With rVV10, we obtain for C2N2Te3 in No. 62 a shear modulus (Hill average) of 6.90 GPa, a Young's modulus (Hill average) of 17.77 GPa and a Poisson's ratio (Hill average) of 0.289. Calculations on MgGa2GeN4 in No. 25 (using the MgGa2SnN4 cell parameters) with r²SCAN yield a bulk modulus of 118 GPa. Calculations on Mo3Ru2Ni in No. 187 with r²SCAN yield a volume of 14.1 Å³ per atom. Calculations on La4InSbSe2 in P2/m with GGA-PBEsol (remark: without LO-TO splitting) yield a highest zone-center phonon of 159 cm⁻¹. With PET-OMat-S (machine-learned potential), we obtain for PbMn2Cl6 in P-31m (+2% uniaxial strain along [0001]) a volume of 26.5 Å³ per atom. Calculations on L10 NiFe in P4/mmm (+3% uniaxial strain along [100]) with MACE-MPA-0 (machine-learned potential) (remark: not the ground state) yield an energy relative to the unstrained cell of 7.169 meV/atom and a uniaxial stress, positive in tension of 6.329 GPa. Calculations on PbSnS2 in No. 38 with HSE06 yield an electron effective mass of 0.21 electron masses. With r²SCAN+D4, we obtain for antimony(V) chloride (SbCl5) in No. 194 (remark: doubtful) a hole mass (harmonic mean over directions) of 3.945 m_e. With HSE12s, we obtain for Cu2ZnGeTe3Se in P1 (P1 order with 42% unlike pairs) (remark: doubtful: it includes the strain energy of another functional's geometry) an energy relative to the Cm order with 50% unlike pairs of 2.658 meV/atom. Calculations on layered perovskite Sr2MoO4 (+2% uniaxial deformation along [001]) with LDA yield a density of states within about 0.2 eV of the Fermi level of 0.324 states/eV per atom. Calculations on Sc4La4Sb3As in Amm2 with HSE06 yield a computed band gap of 0.00 eV. With TASK, we obtain for AuS2Cl in C2221 an electron effective mass of 0.71 electron masses. With PET-OMat-S (machine-learned potential), we obtain for ZrCr3Al2C2 in P3m1 a formation energy of -0.25 eV per atom. With BEEF-vdW, we obtain for CoMn3 in No. 129 a density of states within about 0.2 eV of the Fermi level of 1.480 states/eV per atom. With LAK, we obtain for Ni3SbI3 in No. 6 (using the Zn3SbI3 cell parameters) a magnetic moment of 0.64 μB per atom. Calculations on UIr6Ge6 in No. 191 with SevenNet-l3i5 (machine-learned potential) (remark: not the ground state) yield an elastic constant C44 of 29.03 GPa, a Poisson's ratio (Hill average) of 0.392, a longitudinal speed of sound in a polycrystal of 4.302 km/s, a transverse speed of sound in a polycrystal of 1.815 km/s and an elastic Debye temperature of 240.1 K. Calculations on Ga2Al3P5 in No. 8 (under uniaxial strain of +1.5% in the [100] direction, other dimensions fixed) with rSCAN yield an energy relative to the unstrained cell of 2.446 meV/atom and a uniaxial stress, positive in tension of 2.640 GPa. With GGA-PBEsol, we obtain for Fe2Ru9Cu in P4/mmm (+1.5% biaxial strain in the (001) plane) a volume of 12.9 Å³ per atom. Calculations on Rb2TeSeS4 in P1 (+1.2% uniaxial strain along [001]) with r²SCAN yield an electron effective mass of 0.80 electron masses. With rVV10, we obtain for C24H18N6 in No. 2 (remark: doubtful: the gap is so narrow that the bands may be crossed or inverted) a computed smallest direct gap of 0.154 eV. Calculations on PbHg4S3Te2 in No. 139 with HSE06 yield a computed band gap of 0.00 eV. Calculations on Mo6SnGa in No. 123 with GGA-PBEsol yield a density of states within about 0.2 eV of the Fermi level of 0.920 states/eV per atom, a shear modulus (Hill average) of 45.77 GPa, a Young's modulus (Hill average) of 128.9 GPa, an elastic constant C11 of 364.5 GPa, an elastic constant C12 of 116.3 GPa and an elastic constant C13 of 217.6 GPa. Calculations on Be2HgZn2Te5 in No. 119 with PET-MAD-S 1.6+D3(BJ) (machine-learned potential) yield a formation energy of -0.42 eV per atom. With GGA-PBEsol, we obtain for Sc2FeAlC in No. 123 a formation energy of -0.48 eV per atom.